First-principles data

rev-vdW-DF2//r2SCAN+rVV10 gives the ligand transfer F* + SiCl4 → Cl* + SiFCl3, which hands Cl to a top Zr atom (originally bonded to 5 F and 3 O) on m-ZrO2(-111) fluorinated to 18.0 F per nm² (surface unit cell of 1.33 nm²) (remark: not checked against measurements; the starting site has a lower form; the surface is metastable, as it has a lower form) an adsorption energy before reaction (negative if bound) of -0.35 eV, a reaction energy (from the separated reactants to the separated products) of -0.08 eV and a reaction energy (from the separated reactants to the adsorbed products, before desorption) of 0.20 eV.
r2SCAN+rVV10 gives the reaction GeH4(g) → GeH3* + H* (dissociative adsorption) at the two atoms of one dimer (bare Si and bare Si) on otherwise Br-terminated Si(001)-(2×1) (surface cell area 2.36 nm²) (remark: not checked against measurements) an adsorption energy before reaction (negative if bound) of -0.61 eV and a reaction energy (from the separated reactants to the product) of -2.49 eV.